Computed values

Compound & System & Functional & net atomic charge of titanium in the Hirshfeld scheme [e] & Hirshfeld charge on the benzyl ligand [e] & min. signed Hirshfeld charge on one Cl atom [e] & Most positive Hirshfeld charge on a single Cl atom [e] & Hirshfeld N_α − N_β for the Ti atom & Hirshfeld spin population on the benzyl ligand \\
\hline
gaseous Ti(CH2Ph)Cl3⁻ & doublet, anion of: (benzyl)trichlorotitanium & ωB97X-D3(BJ) & 0.31 & -0.37 & -0.33 & -0.29 & 0.91 & 0.01 \\